Formula; Space group; Method; Magnetic moment per atom [μB per atom]
Co3O5; P-1, no. 2; PBE+U; 0.00